Calculated properties

formula; symmetry; functional; remark; mixing energy relative to AsP3 and SbP3 in the R3m structure [meV per atom]
rhombohedral SbAs3P12; R3m; PET-OMat-S (machine-learned potential); doubtful: it includes the strain energy of another functional's geometry; 2.877